Simulation summary

mercury monoxide (HgO) (#160) by r2SCAN → theoretical density 10.39 g/cm^3, nearest-neighbor distance averaged over all atoms 2.222 Å, lattice constant a 3.801 Å, cell parameter along the c axis 41.50 Å, mean bond length between the Hg site and its 4 nearest neighbours 2.272 Å; vs observed: HgO (montroydite, orthorhombic, Pnma): density 11.14 g/cm³
AgCuLa2 (#38) by PBEsol → theoretical density 7.300 g/cm^3, nearest-neighbor distance averaged over all atoms 2.910 Å, lattice constant a 4.660 Å, unit cell dimension b 3.998 Å, cell parameter along the c axis 10.97 Å, mean bond length between the Ag site and its 9 nearest neighbours 3.061 Å
Ga2N (P63mc) by r2SCAN → theoretical density 6.838 g/cm^3, nearest-neighbor distance averaged over all atoms 2.142 Å, lattice constant a 3.059 Å, cell parameter along the c axis 9.195 Å, mean bond length between the Ga site and its 3 nearest neighbours 2.155 Å
Nb3Ni (#223) by r2SCAN → theoretical density 8.599 g/cm^3, nearest-neighbor distance averaged over all atoms 2.610 Å, lattice constant a 5.070 Å, mean bond length between the Nb site and its 14 nearest neighbours 2.946 Å